Calculated properties

WMo2Ge4Si2 in Fmm2, C substituting for Ge (next to 4 Ge, 2 Mo, 1 Si and 3 W), 25% C by AM05 => average DOS within approximately ±0.4 eV of the Fermi level 0.382 states/eV per atom
As<sub>2</sub>Sb<sub>4</sub>SeTe<sub>3</sub> in Cm by r2SCAN+D3(BJ) => average DOS within approximately ±0.4 eV of the Fermi level 0.164 states/eV per atom, ΔH<sub>mix</sub> relative to Sb<sub>2</sub>AsTe<sub>2</sub> (C2/m) and Sb<sub>2</sub>AsSe<sub>2</sub> (C2/m) 8.913 meV per atom